Simulation summary

Within r2SCAN+rVV10, ReTeSe (space group F-43m) is found to have a volume of 22.3 Å³ per atom.
Hf4CsN5 (space group R-3m) was studied in HSE06, where its calculated band gap equals 0.00 eV.
Within r²SCAN, the (110) surface of MgIn2O4 (magnesium indium oxide) (space group P4122) is found to have an ionization potential of 6.13 eV.
AlRuCoSi (space group P4mm) was studied in r²SCAN, where its energy of formation equals -0.63 eV per atom.
Within r2SCAN+rVV10, Ba5Ru2O9I2 (space group P63/mmc) is found to have a density of 5.39 g/cm³, an energy above competing phases of -26 meV/atom and a cohesive energy of 5.27 eV/atom.
NiNd2Ge3 (space group Imm2) was studied in r²SCAN, where its bulk modulus equals 91 GPa.
Within r²SCAN, Tl2SeO4 (space group Pnma) is found to have a hole self-trapping energy of 0.89 eV and a depth of the self-trapped hole's level of 2.07 eV.
ZnS2O7 (space group P21/c) was studied in r²SCAN, where its density equals 2.76 g/cm³, its energy above competing phases equals 14 meV/atom and its cohesive energy equals 4.15 eV/atom.
V5Cr2Al4GaO18 (space group P-1) was studied in r2SCANh, where its calculated least direct gap equals 1.89 eV, its density equals 4.85 g/cm³ and its energy above competing phases equals 25 meV/atom.
Bi2MgO6 (magnesium bismuthate) (space group I4/m) was studied in r2SCAN, with faces that a learned potential relaxed and DFT didn't, where its formation energy of a 5 nm particle, from slabs that a learned potential relaxed and DFT didn't equals -1.202 eV per atom.
LiGdCu8Sb6F48 (space group R-3) was studied in r²SCAN (remark: the magnetic order is undecided), where its largest atomic moment equals 6.84 μB, its magnetisation equals 0.01 T and its lead of parallel spins over the best other order equals 0.0 meV per magnetic atom.
Within r2SCAN+rVV10, In3Sc2YSe6 (space group P63/mcm) is found to have a net moment of 0.00 μB per atom.
InZrB (space group P-3m1) was studied in r²SCAN, where its density equals 7.13 g/cm³, its energy above competing phases equals 114 meV/atom, its cohesive energy equals 5.37 eV/atom and its states at Fermi level equals 0.63 per eV per atom.
Within r2SCAN+rVV10, ScRbTe2 (space group R-3m) is found to have a volume of 33.6 Å³ per atom.
Within r2SCAN+rVV10, Cd3Ca5O8 (space group R-3m) is found to have a calculated band gap of 2.83 eV.
Ti4Si2Te (space group Cmce) was studied in r²SCAN, where its shear modulus equals 80 GPa and its Young's modulus equals 197 GPa.
Within r²SCAN, Ag6Cu44KCs2 (space group P3) is found to have a net moment of 0.00 μB per atom.
Within r²SCAN, Cr3Ag5O12 (space group P-3m1) is found to have a net moment of 0.00 μB per atom.
Ga13K6Ge13As8 (space group F-43m) was studied in r2SCAN+rVV10, where its density equals 4.78 g/cm³, its cohesive energy equals 3.34 eV/atom and its states at Fermi level equals 0.145 per eV per atom.
Sc2CoO4 (space group Pnma) was studied in r2SCAN+U, where its density equals 4.48 g/cm³ and its energy above competing phases equals 152 meV/atom.
Within r2SCANh, Bi4GaGe4O18As (space group P-1) is found to have an energy of formation of -1.58 eV per atom.
Au3Ta6N2 (space group P63/mcm) was studied in r²SCAN, where its shear modulus equals 82 GPa and its Young's modulus equals 221 GPa.
Within r²SCAN, the (31-1) surface of Zr2HfO6 (space group P21/c) is found to have a surface energy of 1.19 J/m².
Within r²SCAN, YBO3 (yttrium borate) (space group R-3c) is found to have a net moment of 0.00 μB per atom.